Ti4F9 (Pm-3m) by r²SCAN+U → crystallographic density D$_x$ 4.29 g/cm^3, formation energy ΔE$_{cp}$ relative to the most competing phases 197 meV/atom, density of states at the Fermi energy 0.78 per eV per atom
URuSb (No. 189) by PBE → formation energy -0.30 eV atom⁻¹
CaMn$_2$N$_2$ (No. 137) by r2SCAN → V/N 13.9 Å^3/atom
KNaSi$_2$ (No. 15) by r2SCAN → crystallographic density D$_x$ 1.70 g/cm^3, formation energy ΔE$_{cp}$ relative to the most competing phases -2 meV/atom, cohesive energy (E$_{coh}$) 2.92 eV atom⁻¹
WMoB$_2$(0 0 1) (No. 38) by r2SCAN → surface energy σ 2.72 J m⁻²
phosphorus(III) chloride (No. 4) by r²SCAN+D4 → magnetic moment per atom 0.00 μB/atom
Rb$_2$ZrAs$_2$ (No. 72) by HSE06 → formation energy -0.79 eV atom⁻¹
KCu5S4 (P-4m2) by PBEsol → V/N 16.7 Å^3/atom
GdGaMoO6 (P21) by r2SCAN → formation energy -2.58 eV atom⁻¹
LuHfFe$_3$Ga (No. 164) by r2SCAN → magnetic moment per atom 0.00 μB/atom
defect chalcopyrite zinc aluminum telluride by G0W0@r²SCAN (with r²SCAN's spin-orbit coupling added) → calculated minimum direct band gap (G0W0+SOC) 2.77 eV, calculated G0W0+SOC direct–fundamental gap difference 0.09 eV
K$_2$MoCl$_4$ (No. 123) by r2SCAN → largest site-resolved magnetic moment 0.75 μ_B, magnetisation μ$_{0M}$ 0.00 T, ferromagnetic stabilization energy relative to the lowest competing magnetic order -126 meV per magnetic atom